{"formula": "oxygen vacancy in low-density amorphous InGaZnO4 (5.53 g/cm³)", "case": "averaged over 3 O sites, each coordinated by 1 In, 1 Ga and 1 Zn", "xc": "HSE", "remark": "a learned potential made the glass; not checked against measurements; the RPA puts such levels lower in energy; some of its traps are shallow in r2SCAN, and may ionise in a larger cell", "trap depth Ec − Et (2+/0) [eV]": 0.29, "+2/0 defect level depth below the conduction band edge (positive = below EC), after any hop to a lower-energy site in each charge state [eV]": -0.11, "depth of the +2/0 charge-transition level below the conduction-band minimum, same site for both charge states [eV]": 0.29}